Simulation summary

Task: estimate the r2SCAN meta-GGA result for ordered Cd₀.₅Hg₀.₅S in R3m, no. 160 (at p = 3 GPa) (remark: without LO-TO splitting).
Answer: highest-frequency Γ mode without LO–TO splitting 311 cm^-1

Task: estimate the DFT (PBEsol) result for MgAl intermetallic in Cmcm, no. 63.
Answer: room-temperature resistivity 5.6 micro-ohm cm
Measurements on MgAl (phase not stated) find a resistivity of 38 μΩ cm.

Task: estimate the MS1 result for IrPtGe in F-43m.
Answer: ΔEf -0.29 eV atom⁻¹

Task: estimate the HSE06 hybrid DFT result for ordered Cd₁.₅Hg₀.₅MnTe₃ in P3m1, no. 156 (remark: not the ground state).
Answer: net magnetic moment μ 0.83 μB per atom

Task: estimate the HISS result for Ru2Ni in I4/mmm.
Answer: DOS near EF (about ±0.2 eV) 0.799 states/eV per atom, average band velocity magnitude at EF 5.082 10⁵ m/s, G_Hill 144.2 GPa, isotropic Young's modulus in the Voigt–Reuss–Hill (VRH) scheme 371.9 GPa, elastic tensor component C11 477.5 GPa and elastic tensor component C12 194.5 GPa

Task: estimate the DFT (PBEsol) result for InAlB2N4 in Pm (-2.25% uniaxial strain along [001]).
Answer: V/N 8.9 A^3/atom

Q: What does HSE06 hybrid DFT give for ZnYPd2 in P4/mmm?
A: The ΔEf is -0.85 eV atom⁻¹.

Q: What does r2SCAN meta-GGA give for ordered AlP₀.₂Sb₀.₈ in I-4, no. 82 ((001) biaxial strain, ε = -1.2%) (remark: without LO-TO splitting)?
A: The highest-frequency Γ mode without LO–TO splitting is 399 cm^-1.